Computed values

GGA-PBEsol predicts that a neutral N vacancy in B2NP [P3m1] (36-atom cell, from the pure elements) has a ΔE_f of 2.06 eV.

GGA-PBEsol gives Si5C3Ge2(100) surface [C2] (film thickness 11.4 Å) a surface energy σ of 1.77 J m-2.

GGA-PBE gives N at the C position (site 1 of 6) in NbSiC2 [P3m1] (16.7% N substitution) (remark: doubtful) a DOS within ~0.4 eV of E_F of 0.278 states/eV per atom.

rev-vdW-DF2 gives an isolated sheet of MoSeTe [P6_3mc] (layer number N = 1) (remark: doubtful) a conduction band minimum below the vacuum level of 3.66 eV.

LDA gives Al2Ga2InP5(100) surface [Imm2] (film thickness 7.8 Å) a conduction band minimum below the vacuum level of 4.48 eV.

LDA gives Au3Bi3In2Sn [P3m1] a DOS within ~0.4 eV of E_F of 0.394 states/eV per atom.

GGA-PBEsol predicts that Si2CGe(100) surface [Pmn2_1] (film thickness 10.2 Å) has an IP of 4.91 eV.

r²SCAN predicts that Sn at the Sb position in half-Heusler CoZrSb (1 of 8 replaced) has an a-axis length of 6.072 angstrom, an average nearest-neighbor distance at the 4-coordinate dopant site of 2.654 angstrom and a per-atom volume change ΔV/V_0 of 0.310 %.

HSE06 gives ordered Sc0.5Ga0.5N(11-20) surface [P3m1] (film thickness 6.7 Å) a calculated E_g (direct) of 3.114 eV.

r²SCAN predicts that ordered Hf0.5Ti0.5O2(010) surface [Pc] (film thickness 14.8 Å) has a conduction band minimum below the vacuum level of 4.28 eV.

r2SCAN+D4 predicts that an isolated sheet of delta-GaSe [P6_3mc] (layer number N = 1) has a conduction band minimum below the vacuum level of 3.62 eV. As measured, GaSe (phase not stated) has an electron affinity of 3.35 eV.

GGA-PBE predicts that a neutral missing F atom (site 1 of 3) in CsBrF4 [Immm] (supercell of 24 atoms) has a calculated widest gap in the density of states around E_F of 1.818 eV and a calculated occupied-unoccupied gap of 1.024 eV.